DFT results

surface dissociation step CH3CCH* + * → CH3CC* + H* on Al/Ru-terminated RuAl(110) by optB88-vdW//rev-vdW-DF2 (remark: the same calculation in rev-vdW-DF2 missed its lab check) => activation barrier from the adsorbed reactant 1.10 eV, energy of the transition state relative to the gas-phase reactant -1.81 eV